r²SCAN+rVV10//rev-vdW-DF2 predicts that the elementary step CH<sub>2</sub>NH* + * → CH<sub>2</sub>* + NH* on Si-terminated NbSi<sub>2</sub>(10-12) (remark: not checked against measurements; the surface itself rearranges) has a reaction energy (each species adsorbed separately) of -1.17 eV.
r²SCAN ΔSCF on r²SCAN+rVV10 geometries gives an Al atom (in CH4AlO; bonded to O and C, and to 2 O of the surface) of the adsorbed product of the step O-AlMe2* + H2O → O-AlMe(OH)* + CH4 (earlier: AlMe3 monomer binds at O-H and loses Me as CH4) on (0001)-oriented α-Al<sub>2</sub>O<sub>3</sub> with its surface hydroxylated to 15.3 bridging OH per nm² (θ = 0.73 nm⁻²) (remark: its lab check passed, but had no case like this; the product may have lower forms) a core-level Al 2p3/2 binding-energy shift (relative to the substrate's own line) of -0.19 eV, an initial-state part of the Al 2p3/2 shift (relative to the substrate's own line) of -0.58 eV and a final-state (screening) part of the Al 2p3/2 shift (relative to the substrate's own line) of 0.39 eV.
r²SCAN+rVV10 gives Si2H6 adsorbed on θ-TaN(0001), with a full layer of NH in the places of the next N (coverage 1.12 per nm², intact) (remark: an idealized termination; some Bader basins are ill defined) a net Bader charge on the adsorbate of 0.00 e.
r²SCAN+rVV10 predicts that a single Mo adatom at a close-packed step, with Ni in every second site of its edge, of Mo(110) (remark: the adatom is metastable, as it's lower once it enters or rearranges the surface; the slab's magnetism may be an artefact; the added element's arrangement is assumed) has an energy at the step's foot relative to the terrace of -0.640 eV.